Calculated properties

- wurtzite AlN (P63mc): rSCAN bulk modulus 214 GPa; vs measured: bulk modulus 210 GPa (wurtzite, derived from measured elastic constants)
- Ge₈MnRb₅ (R3̄m): PBE lattice constant a 6.884 Å, lattice constant c 34.41 Å
- Cu3Au-type Ni₃Pt: PBE elastic Debye temperature 387.9 K
- Al₄AsP₂Sb (Pmm2), at 8 GPa: LDA (remark: without LO-TO splitting) highest zone-center phonon frequency 464 cm-1
- GeO₅Y₂ (C2/c), +1.2% biaxial strain in the (100) plane: PBEsol longest distance from Y to its first shell of neighbours 2.703 Å, strain normal to the (100) plane -0.773 %
- O₆SnSrTi₂ (Fm3̄m): PBE mean electron effective mass 0.61 m_e
- Y6ScGaN8 (C2/m), +1.5% uniaxial strain along [010]: PET-OMat-S+D3(BJ) (machine-learned potential) energy relative to the unstrained cell 2.466 meV/atom, uniaxial stress, positive in tension 3.840 GPa
- Ga₆In₂S₃Se₅ (P3m1), -0.75% biaxial strain in the (0001) plane: PET-OMat-S+D3(BJ) (machine-learned potential) energy relative to the unstrained cell 0.945 meV/atom, mean in-plane stress, positive in tension -0.844 GPa